Calculated properties

r2SCAN+rVV10 predicts that the (10-2) surface of Sn4Si2Se3S5 (P1) (remark: perhaps lowered by a distortion) has an E_surf of 0.29 J/m2.